DFT results

## Sc2HfRu3 (space group P4/mmm)
MACE-MPA-0 (machine-learned potential) results
remark: without LO-TO splitting
highest Γ-point phonon frequency: 274 cm⁻¹